Computed values

CaPtGe (P31m, trigonal), neutral Ptᵢ center, supercell size: 27 atoms / TM / DOS near EF (about ±0.4 eV): 0.362 states/eV per atom
SrCaAuSi₃ (Fmmm, orthorhombic), As_Si center (site 1 of 2), 1/12 substitution / HSE06 hybrid DFT / DOS near EF (about ±0.4 eV): 0.186 states/eV per atom
Pt3In (P63/mmc), (0001) surface, 11.5 Å film / HSE06 hybrid DFT / DOS near EF (about ±0.2 eV): 0.558 states/eV per atom
Mg₄Rh₇As₆ (Im3̄m, cubic), Cu_Mg center, 1/8 substitution / AM05 (remark: doubtful: it includes the strain energy of another functional's geometry) / substitutional energy: 1.6 eV
Y2ScAlN4 (C2/m), (010) surface, 8.1 Å film / r2SCAN meta-GGA / CBM depth below vacuum: 2.2 eV
Mg₂Zr₂Ti (I4/mmm, tetragonal), (110)-oriented surface, 4.3 Å thick / HSE06 hybrid DFT / electron work function: 3.6 eV
AgFeO₂, (001)-oriented film, thickness: approx. 10 Å, indexing: ordered cell, substitution: Na for outermost Ag / optPBE-vdW / DOS near EF (about ±0.2 eV): 0.372 states/eV per atom / spin polarization around the Fermi energy: -98.91 % / max. atomic spin moment ms: 2.549 μB
Sr₂AgBi (Fm3̄m, cubic), (110)-oriented surface, 11.2 Å thick / TM (remark: doubtful: the gap is so narrow that the bands may be crossed or inverted) / calculated band gap: 0.0 eV
Ti2AlC MAX phase (P63/mmc), Ir substituting for Al, 1 in 8 / r2SCAN meta-GGA / DOS near EF (about ±0.4 eV): 0.496 states/eV per atom
MgZnSe₂ (Pmc2₁, orthorhombic), (010)-oriented surface, 21.3 Å thick / r2SCAN+D3(BJ)+SOC / ionization energy: 6.0 eV
Hf3ZrBi2P2 (P3m1), Sc substituting for Zr, 1 in 4 / r2SCAN+SOC / DOS near EF (about ±0.4 eV): 0.360 states/eV per atom
Sr2ZnPBi (Cmc21), (110) surface, 8.5 Å film / DFT (PBEsol) / specific surface energy: 0.7 J/m²
La₅InSc₂O₁₂ (P1, triclinic) / r2SCAN meta-GGA (remark: doubtful) / hole eff. mass (directional harmonic avg.): 4.093 m_0
LaCoGe₃ (I4mm, tetragonal), (100)-oriented surface, 6.5 Å thick / HSE03 / DOS near EF (about ±0.2 eV): 0.339 states/eV per atom
α-GeSe (Pnma, orthorhombic), Zn_Ge center, 1/16 substitution / r2SCAN+rVV10 / substitutional energy: -0.4 eV
LiAg3Cu2P2S8 (C2) / DFT (PBEsol) / mixing enthalpy with respect to Aem2 Ag₂CuPS₄ and Aem2 Li₂CuPS₄: -3.524 meV/atom
Ti₃GaC (P4/mbm, tetragonal), (101)-oriented surface, 11.8 Å thick / r2SCAN meta-GGA / average distance from each atom to its closest neighbor: 2.174 angstrom / slab thickness d between the centres of the outermost atoms: 11.29 angstrom / shortest interatomic distance d_min: 1.878 angstrom
Y₂CuS₂Te₂O₁₄ (P1̄, triclinic), Se_S center, 1/6 substitution / EV93 (remark: doubtful: the run may have ended in a false, metastable or unconverged electronic or spin state) / cell spin magnetic moment: 1.003 μB / max. atomic spin moment ms: 0.632 μB
Ti₄SiBi₂ (I4/mcm, tetragonal), (101)-oriented surface, 11.1 Å thick / DFT (PBEsol) / specific surface energy: 1.6 J/m²
Zn2SnSiAs4 (I-42m), (100) surface, 5.7 Å film / HSE06 hybrid DFT / average distance from each atom to its closest neighbor: 2.440 angstrom / slab thickness d between the centres of the outermost atoms: 5.631 angstrom / shortest interatomic distance d_min: 2.400 angstrom
Au3Ag7In2 (P3m1), neutral Au interstitial, 48-atom cell, from the pure elements / PET-MAD-S 1.6 (machine-learned potential) (remark: doubtful: the cell, or its vacuum, may be too small for this result) / formation enthalpy: 1.4 eV
SnSiO₄ (Cmmm, orthorhombic), (010)-oriented surface, 12.9 Å thick / r2SCAN+rVV10 / CBM depth below vacuum: 5.4 eV
IrSbAs (P2₁/c, monoclinic), (001)-oriented surface, 14.7 Å thick / r2SCAN meta-GGA / calculated band gap: 0.0 eV [experimental value: bulk IrSbAs (phase not stated): band gap 0.4 eV (ceramic, thermal gap, approximate, from data up to 800 K, resistivity vs temperature)]
InAl₂P₃ (P3m1, trigonal), neutral V_Al center (site 1 of 4), supercell size: 48 atoms / DSH (remark: doubtful: the moment doesn't fit the electron count, so bands are partly filled on this k-mesh) / calculated max. energy gap near EF: 0.759 eV / calculated HOMO-LUMO gap: 0.000 eV / cell spin magnetic moment: 2 μB / max. atomic spin moment ms: 0.293 μB